First-principles data

NiRu2 in P-3m1, #164 (biaxial ε∥ = +1.6%, (0001) plane) was studied in GGA-PBEsol, where its phonon-limited resistivity at 300 K equals 17 μΩ cm. Within r²SCAN, Al7Ti in Fm-3m, #225 is found to have a phonon-limited resistivity at 300 K of 19 μΩ cm. RhMoZr2 in P4/mmm, #123 (keeping the Zr2MoAg lattice) was studied in r²SCAN, where its phonon-limited resistivity at 300 K equals 34 μΩ cm. Experimentally, unstrained NbN (phase not stated) has a resistivity of 60 μΩ cm (293 K). WC-type niobium nitride (-3% (10-10) biaxial strain, out-of-plane dimension fixed) was studied in r²SCAN (remark: doubtful), where its phonon-limited resistivity at 300 K equals 23 μΩ cm. Within r²SCAN, Sc2PC in R-3m (on the lattice of Sc2PO) is found to have a phonon-limited resistivity at 300 K of 14 μΩ cm. Within r²SCAN, MoTi2GeSi5 in C2, #5 is found to have a phonon-limited resistivity at 300 K of 18 μΩ cm. Within GGA-PBEsol, trigonal barium disilicide (at a pressure of 4 GPa) is found to have a phonon-limited resistivity at 300 K of 24 μΩ cm. Mo2Zr2C3 in R-3m, #166 was studied in r²SCAN, where its phonon-limited resistivity at 300 K equals 51 μΩ cm. BaPtAuIn in R3m was studied in r²SCAN, where its phonon-limited resistivity at 300 K equals 22 μΩ cm. Within r²SCAN, CoTi6Se2 in P-62m, #189 is found to have a phonon-limited resistivity at 300 K of 54 μΩ cm. Within GGA-PBEsol, TaZr2C3 in Immm, #71 is found to have a phonon-limited resistivity at 300 K of 17 μΩ cm. Al3RhCa2 in R-3m, #166 was studied in r²SCAN, where its phonon-limited resistivity at 300 K equals 21 μΩ cm. Within r²SCAN, SrAuSi in Pmma is found to have a phonon-limited resistivity at 300 K of 20 μΩ cm. Within r²SCAN, GaSbAs2 in R-3m, #166 (keeping the GaAlAs2 lattice) is found to have a phonon-limited resistivity at 300 K of 6 μΩ cm. AuCaSi in Pmma, #51 was studied in GGA-PBEsol, where its phonon-limited resistivity at 300 K equals 18 μΩ cm. Sn2Zr4CN in P-3m1, #164 was studied in GGA-PBEsol, where its phonon-limited resistivity at 300 K equals 19 μΩ cm. Within GGA-PBEsol, NiNbGe in P4/nmm, #129 is found to have a phonon-limited resistivity at 300 K of 31 μΩ cm. Within GGA-PBEsol, LaZrAs in P4/nmm is found to have a phonon-limited resistivity at 300 K of 45 μΩ cm. Within GGA-PBEsol, MgScTi in P3m1 is found to have a phonon-limited resistivity at 300 K of 125 μΩ cm. GaBaSi in P-6m2, #187 was studied in r²SCAN (remark: doubtful), where its phonon-limited resistivity at 300 K equals 127 μΩ cm. Ga2Ir in Fm-3m, #225 was studied in GGA-PBEsol, where its phonon-limited resistivity at 300 K equals 13 μΩ cm. MoVTaP3 in Cm, #8 was studied in GGA-PBEsol, where its phonon-limited resistivity at 300 K equals 22 μΩ cm. Within r²SCAN, AgLaCuGa2 in I-4m2 (on the lattice of MgLaCuGa2) is found to have a phonon-limited resistivity at 300 K of 34 μΩ cm. Within GGA-PBEsol, PtPd in P-6m2 is found to have a phonon-limited resistivity at 300 K of 18 μΩ cm.